| formula | space group | system | functional | remark | result |
|---|---|---|---|---|---|
| V8N5 | Cmmm | - | PET-OMat-S (machine-learned potential) | - | lowest optical phonon at the zone centre (negative if imaginary) 137.4 cm⁻¹ |
| TiZrTe₄ | - | nanosheet, -1.2% biaxial strain in its plane | r2SCAN+D3(BJ)-ATM | doubtful | lowest optical phonon at the zone centre (negative if imaginary) 57.30 cm⁻¹ |
| MgNaAs | P4/nmm, #129 | +1.5% uniaxial strain along [001], other dimensions held | PBE | - | lowest optical phonon at the zone centre (negative if imaginary) 80.34 cm⁻¹ |
| AlBNAs | P-6m2 | - | PBE+D3(BJ) | - | lowest optical phonon at the zone centre (negative if imaginary) -55.29 cm⁻¹ |
| Ru₂SnPb₃O₉ | P4/mmm, #123 | - | MACE-MPA-0 (machine-learned potential) | - | lowest optical phonon at the zone centre (negative if imaginary) -81.85 cm⁻¹ |
| ε-TiH2 | I4/mmm | +1.6% biaxial strain in the (001) plane | PET-OMAD-S (machine-learned potential) | - | lowest optical phonon at the zone centre (negative if imaginary) 1128 cm⁻¹ |
| FeNi3Si2 | P-3m1 | - | SevenNet-0 (machine-learned potential) | - | lowest optical phonon at the zone centre (negative if imaginary) 113.4 cm⁻¹ |
| Zn₂CdO₃ | Imm2, #44 | - | PBEsol | - | lowest optical phonon at the zone centre (negative if imaginary) 75.31 cm⁻¹ |
| HgBa2Ca2Zn3O8 | P4/mmm | - | SevenNet-0 (machine-learned potential) | - | lowest optical phonon at the zone centre (negative if imaginary) -50.31 cm⁻¹ |
| AlInSb₂ | R3m, #160 | at 1.5 GPa | PBE | - | lowest optical phonon at the zone centre (negative if imaginary) 37.64 cm⁻¹ |
| Ga3AlN4 | P-43m | - | PBEsol | - | lowest optical phonon at the zone centre (negative if imaginary) 189.1 cm⁻¹; mean electronic relative permittivity 5.513; long-wavelength refractive index (mean over directions) 2.348; birefringence (extraordinary less ordinary index) 0.000 |
| lithium aluminum bromide | P4̄m2, #115 | - | PBE+D3 | - | lowest optical phonon at the zone centre (negative if imaginary) 26.64 cm⁻¹ |
| CuZnGe2O6 | R3 | - | MACE-MPA-0 (machine-learned potential) | - | lowest optical phonon at the zone centre (negative if imaginary) 120.8 cm⁻¹ |
| InAgTi₂ | P4mm, #99 | +1% uniaxial strain along [100] | LDA | - | lowest optical phonon at the zone centre (negative if imaginary) 120.5 cm⁻¹ |
| AlGaPt₁₀P₂ | Pmmm, #47 | - | SevenNet-0 (machine-learned potential) | - | lowest optical phonon at the zone centre (negative if imaginary) 29.31 cm⁻¹ |
| B₂CS | R3m, #160 | at 3 GPa | PBEsol | - | lowest optical phonon at the zone centre (negative if imaginary) 279.9 cm⁻¹ |
| AlGa₅P₆ | C222, #21 | - | r2SCAN | - | lowest optical phonon at the zone centre (negative if imaginary) 103.5 cm⁻¹; mean electronic relative permittivity 9.008; long-wavelength refractive index (mean over directions) 3.001 |
| 2H-tungsten diselenide | P6₃/mmc, #194 | +2% biaxial strain in the (0001) plane, other dimensions held | GFN1-xTB (tight binding) | - | lowest optical phonon at the zone centre (negative if imaginary) 21.01 cm⁻¹ |
| PdSr₂O₃ | Immm, #71 | - | WC | - | lowest optical phonon at the zone centre (negative if imaginary) -132.4 cm⁻¹ |
| Co₄MoTi | P6̄m2, #187 | - | EAM (force field) | - | lowest optical phonon at the zone centre (negative if imaginary) 47.06 cm⁻¹ |
| Ba2ZnTeO6 | Fm-3m | -2% biaxial strain in the (001) plane | PBEsol | - | lowest optical phonon at the zone centre (negative if imaginary) 72.79 cm⁻¹ |
| Cd₃PbSe₂Te₂ | Cm, #8 | - | MACE-MPA-0 (machine-learned potential) | - | lowest optical phonon at the zone centre (negative if imaginary) 16.80 cm⁻¹ |
| SiGe7 | P-43m | -2% biaxial strain in the (110) plane | MACE-MPA-0 (machine-learned potential) | - | lowest optical phonon at the zone centre (negative if imaginary) 78.63 cm⁻¹ |
| tetragonal PbTiO3 | P4mm | -1.5% biaxial strain in the (100) plane | WC | - | lowest optical phonon at the zone centre (negative if imaginary) -76.25 cm⁻¹ |
| tellurium-I | - | +1.5% biaxial strain in the (10-10) plane | PBEsol | - | lowest optical phonon at the zone centre (negative if imaginary) 76.25 cm⁻¹ |
| InBNAs | P6̄m2, #187 | - | PET-OMat-S+D3(BJ) (machine-learned potential) | - | lowest optical phonon at the zone centre (negative if imaginary) -100.3 cm⁻¹ |
| LiAuSe | P63/mmc | - | PET-MAD-S 1.6 (machine-learned potential) | - | lowest optical phonon at the zone centre (negative if imaginary) -92.49 cm⁻¹ |
| Ge₅SnN₈ | Pm, #6 | - | PBE | - | lowest optical phonon at the zone centre (negative if imaginary) 85.08 cm⁻¹ |
| MnPtCo₂ | Pmmm, #47 | - | SevenNet-0 (machine-learned potential) | not the ground state; doubtful: it relaxed to a cell whose proportions differ from the given one's by over 8% | lowest optical phonon at the zone centre (negative if imaginary) 88.10 cm⁻¹ |
| Bi₂SSeTe | - | nanosheet, +1.5% biaxial strain in its plane | PBEsol | - | lowest optical phonon at the zone centre (negative if imaginary) 42.13 cm⁻¹ |
| HZO | P4̄m2, #115 | -1.5% biaxial strain in the (001) plane, other dimensions held | MACE-MPA-0 (machine-learned potential) | - | lowest optical phonon at the zone centre (negative if imaginary) 81.16 cm⁻¹ |
| rock-salt zirconium mononitride | - | -2.4% uniaxial strain along [001] | optB86b-vdW | - | lowest optical phonon at the zone centre (negative if imaginary) 483.1 cm⁻¹ |